First-principles data

At the PBEsol level, Sn2PbSi (Pmm2) shows a density of states within about 0.4 eV of the Fermi level of 0.178 states/eV per atom. At the AM05 level, substitutional W on the Nb site in NbO₄V (I4₁md) (x_W = 16.7%) shows a density of states within about 0.4 eV of the Fermi level of 0.434 states/eV per atom, a spin polarisation near the Fermi level of 79.58 %, a net spin moment of the cell of 13 μB and a largest spin moment on one atom of 1.794 μB. According to PBEsol, AsSbSrZn₂ (P3m1) has a density of states within about 0.4 eV of the Fermi level of 0.060 states/eV per atom. According to rev-vdW-DF2, a neutral vacancy on the Mo sublattice in MoTe₄Ti (P-6m2) (24 atoms/cell) has a density of states within about 0.4 eV of the Fermi level of 0.732 states/eV per atom. According to TPSS, Zn substituting for Li (site 2 of 2) in Li2CdSiGe2 (R3m) (1 in 8) has a density of states within about 0.4 eV of the Fermi level of 0.241 states/eV per atom. According to PW91, substitutional Zn on the Ni site in CoMnNiPd (Pmmm) (x_Zn = 25%) has a density of states within about 0.4 eV of the Fermi level of 1.038 states/eV per atom, a spin polarisation near the Fermi level of -42.75 %, a net spin moment of the cell of 23.8 μB and a largest spin moment on one atom of 3.606 μB. According to PBEsol, C₄NbSi₃ (P3m1) (remark: doubtful: the average over energy may be far from the value at the Fermi level itself, and can even change the other way) has a density of states within about 0.4 eV of the Fermi level of 0.253 states/eV per atom. According to PBEsol, B₂Be₂TaV (P-6m2) has a density of states within about 0.4 eV of the Fermi level of 0.163 states/eV per atom.